hydroxylated monoclinic HfO2(001), with 7.6 bridging OH per nm², surface Hf atom (bonded to 6 O, and to O of the adsorbate; 1.1 Å below the adsorbate-free surface's top heavy atom) beside intact adsorbed MeOH, coverage 0.95 per nm² by r2SCAN ΔSCF on r2SCAN+rVV10 geometries (remark: its lab check passed, but had no case like this; less sure for a transition metal in a compound) => Hf 4f7/2 relative binding energy (substrate line set to zero) 0.06 eV, initial-state Hf 4f7/2 chemical shift referenced to the substrate signal -0.17 eV, Hf 4f7/2 core-level shift from the substrate line (final-state part only) 0.23 eV